Computed values

When a Ti_i center in a-O0.7143Ta0.2857 (averaged over sites) is calculated with HSE06 (remark: this method failed its lab check; a learned potential made the glass; only 3 of 6 sites gave a value), the effective electron–electron correlation energy U (charge state +2) is -0.07 eV.
When a Sn_Si center in a-N-Si (42.9 at.% Si, balance N) (averaged over sites) is calculated with HSE06 (remark: this method failed its lab check in oxides; a learned potential made the glass), the effective electron–electron correlation energy U (charge state -1) is -0.47 eV.
When a Te_Zr center in a-O0.6667Zr0.3333 (averaged over sites) is calculated with HSE06 (remark: this method failed its lab check; a learned potential made the glass), the effective electron–electron correlation energy U (charge state +1) is -1.00 eV and the effective electron–electron correlation energy U (charge state 0) is 2.73 eV.
When a H_i center in a-O0.6La0.4 (averaged over sites) is calculated with HSE06 (remark: this method failed its lab check; a learned potential made the glass), the effective electron–electron correlation energy U (charge state 0) is -2.00 eV.